Simulation summary

Task: estimate the SevenNet-0 (machine-learned potential) result for PtNi2Si6 (P-3m1).
Answer: single-crystal elastic constant C44 15.57 GPa

Task: estimate the HSE03 result for YSc2In3N6 (C2/m, No. 12) (+1.5% (010) biaxial strain, out-of-plane dimension fixed).
Answer: theoretical bandgap 2.55 eV

Task: estimate the PBE+D3(BJ) result for β-TiBr3 (P63/mcm).
Answer: maximum spin magnetic moment on a single atom 0.218 Bohr magnetons

Task: estimate the PW91 result for Ga2TeS (P4/mmm).
Answer: near-Fermi-level density of states (DOS, window half-width ≈ 0.2 eV) 0.320 states/eV per atom and mean Fermi velocity ⟨vF⟩ 9.329 10⁵ m/s